DFT results

transition-state theory with Eckart tunneling on ωB97M-V//ωB97X-D3(BJ) gives the gas-phase addition of GeH₄ to MoO₂Cl₂ to form Mo(GeH₃O)(OH)Cl₂ (remark: not checked against measurements; needs a change of spin, so may be far slower; may be far slower at low pressure; a path in another spin may be far faster) a log10 of the reaction probability per collision (100 °C, singlet path, high-pressure limit) of -29.0, a log10 of the reaction probability per collision (200 °C, singlet path, high-pressure limit) of -23.7, a log10 of the reaction probability per collision (300 °C, singlet path, high-pressure limit) of -20.3 and a log10 of the reaction probability per collision (400 °C, singlet path, high-pressure limit) of -17.9.

DD-RSH-CAM gives platinum at an interstitial site (Ptᵢ) in GaAl₃P₄ (P-43m) (alloy with ordered site occupancies) (remark: a lower state may be missing; a charge may not be stable; this method missed its lab check) a highest stable charge of 2 e.

RPBE//rev-vdW-DF2 predicts that the reaction NiCl* + H* → Ni* + HCl* on Ni/Si-terminated NiSi(010) (axes b < a < c) (remark: the surface itself rearranges) has an activation barrier from the separately adsorbed reactants of 1.37 eV.

LAK on r²SCAN geometries gives an O atom (bonded to 4 In; to 3 In without the defect; 2.55 Å from the defect) at interstitial H (charge -1; as a hydroxyl; nearest metals Zn at 2.3 Å, In at 2.6 Å, In at 2.6 Å, Zn at 2.9 Å and In at 3.0 Å) in amorphous In-Ga-Zn-O (In:Ga:Zn = 4:1:1) (remark: such values missed their lab check; a learned potential made the glass; it may ionize in a larger cell; metals trap two of the electrons, and in HSE06 such forms are almost never as stable as charge +1) a quadrupole coupling C_Q of ¹⁷O of 2.70 MHz.

r²SCAN with a full core hole gives an O atom (neighbours Ga at 1.80 Å (which has 4 O), Ga at 1.86 Å (4 O), Zn at 2.05 Å (5 O); 3.01 Å from the defect) at an O vacancy (charge 0; the missing O was bonded to 1 In and 2 Ga; nearest metals Ga at 1.8 Å, In at 1.8 Å, Ga at 2.8 Å, Ga at 3.3 Å and Zn at 3.3 Å) in amorphous In-Ga-Zn-O (In:Ga:Zn = 1:3:2) (broadening of 1 eV, energy axis shifted so the ZnO peak matches experiment) (remark: not checked against measurements; a learned potential made the glass) a peak cross-section of the O K-edge absorption (1st of 4 peaks) of 0.92 Mb, a peak cross-section of the O K-edge absorption (2nd of 4 peaks) of 0.68 Mb, a peak cross-section of the O K-edge absorption (3rd of 4 peaks) of 0.82 Mb and a peak cross-section of the O K-edge absorption (4th of 4 peaks) of 0.47 Mb.

HSE06 predicts that C_O with added H near the a-SiO₂/a-InGaZnO₄ interface (d_int = 2.2 Å (in a-InGaZnO₄, from interface #2)) (remark: one site in one model; includes a wider rearrangement of the stack; an unsure charge correction; not checked against measurements) has a binding energy (positive if bound) relative to a free H atom (charge +3 before and after) of 4.27 eV and a binding energy (positive if bound) relative to a free H atom (charge +2 before and after) of 2.16 eV.

LAK on r²SCAN geometries predicts that an In atom (bonded to 6 O; to 5 O without the defect; 2.86 Å from the defect) at interstitial H (charge +1; as a hydroxyl; nearest metals Ga at 2.4 Å, Ga at 2.6 Å, Ga at 2.6 Å, In at 2.6 Å and In at 2.9 Å) in amorphous In-Ga-Zn oxide (In:Ga:Zn = 3:2:1) (remark: such values missed their lab check, which had only other elements; a learned potential made the glass) has a quadrupole coupling C_Q of ¹¹⁵In of 190 MHz.

r²SCAN + T-matrix and Boltzmann transport gives arsenic at an interstitial site (Asᵢ) in zinc monoxide (direction-averaged, q = +3, n_def = 1e20 cm⁻³, carrier-phonon scattering not included) (remark: this method missed its lab check on dopants that give free carriers; the defect's scattering is probably a little low; its structure depends on the supercell's size) a lattice thermal conductivity at 200 K of 27.3 W/(m K), a lattice thermal conductivity at 400 K of 16.6 W/(m K) and a lattice thermal conductivity at 600 K of 12.0 W/(m K).